First-principles data

PBE0-D3(BJ)//ωB97X-D3(BJ) gives IrCl4⁺ formation from gas-phase IrOCl4 (e⁻ + IrOCl4 → IrCl4⁺ + O + 2e⁻) (remark: not checked against measurements) a minimum energy thermochemically required for the reaction at 0 K of 12.26 eV. B2GP-PLYP-D3(BJ)//ωB97X-D3(BJ) gives dissociative electron ionisation of isolated HfCl3(OAc) (products: HfCl3, rearranged OAc⁺, 2 e⁻) (remark: not checked against measurements) a minimum energy thermochemically required for the reaction at 0 K of 13.37 eV. PBE0-D3(BJ)//ωB97X-D3(BJ) gives the gas-phase dissociative ionization e⁻ + SnCl2(thf) → SnCl2 + THF⁺ + 2 e⁻ (thf: tetrahydrofuran) (remark: not checked against measurements) a minimum energy thermochemically required for the reaction at 0 K of 9.89 eV. B2GP-PLYP-D3(BJ)//ωB97X-D3(BJ) gives the gas-phase dissociative electron attachment e⁻ + GaH3(OMe2) → GaH2(OMe2) + H⁻ (remark: not checked against measurements) a minimum energy thermochemically required for the reaction at 0 K of 2.96 eV. PBE0-D3(BJ)//ωB97X-D3(BJ) predicts that the gas-phase dissociative electron attachment e⁻ + Ta(O)H(OiPr)2 → TaO(OiPr)2 + H⁻ (remark: not checked against measurements) has a minimum energy thermochemically required for the reaction at 0 K of 2.79 eV. ωB97M-V//ωB97X-D3(BJ) gives the gas-phase ion-pair formation e⁻ + GaMeI2 → GaMeI⁺ + I⁻ + e⁻ (remark: not checked against measurements) a minimum energy thermochemically required for the reaction at 0 K of 6.77 eV. B2GP-PLYP-D3(BJ)//ωB97X-D3(BJ) gives the gas-phase ion-pair formation e⁻ + Zr(CH2SiMe3)Cl3 → ZrCl3⁻ + CH2SiMe3⁺ (rearranged) + e⁻ (remark: not checked against measurements; a ground state's spin is unsure; spin-contaminated) a minimum energy thermochemically required for the reaction at 0 K of 8.42 eV. r2SCAN-D4//ωB97X-D3(BJ) predicts that the gas-phase ion-pair formation e⁻ + V(OiPr)3 → V(OiPr)2⁻ + OiPr⁺ (rearranged) + e⁻ (remark: not checked against measurements) has a minimum energy thermochemically required for the reaction at 0 K of 9.09 eV. B2GP-PLYP-D3(BJ)//ωB97X-D3(BJ) predicts that the loss of Cl⁻ from HfClBr3 on gas-phase electron attachment to leave neutral HfBr3 (remark: not checked against measurements) has a minimum energy thermochemically required for the reaction at 0 K of 1.75 eV. r2SCAN-D4//ωB97X-D3(BJ) predicts that the gas-phase dissociative ionization e⁻ + Sc(MeCp) → Sc + MeCp⁺ + 2 e⁻ (remark: not checked against measurements; a ground state's spin is unsure) has a minimum energy thermochemically required for the reaction at 0 K of 11.68 eV. ωB97M-V//ωB97X-D3(BJ) predicts that the gas-phase dissociative electron attachment e⁻ + AlMe2(SH) → AlMe2⁻ + SH (remark: not checked against measurements) has a minimum energy thermochemically required for the reaction at 0 K of 3.35 eV. CCSD(T)//ωB97X-D3(BJ) gives the gas-phase dissociative ionization e⁻ + NHiPr → NiPr + H⁺ + 2 e⁻ (parent molecule: isopropylaminyl radical) (remark: not checked against measurements) a minimum energy thermochemically required for the reaction at 0 K of 17.23 eV.